Task: estimate the SevenNet-0 (machine-learned potential) result for ordered PbSe0.8Te0.2 (No. 166) (+2% (0001) biaxial strain).
Answer: wavenumber of the lowest-lying optical phonon at the Brillouin zone centre (negative if imaginary) 21.72 cm⁻¹

Task: estimate the LDA result for KInS2 (R3m).
Answer: orientationally averaged effective hole mass (harmonic average) 0.781 m_0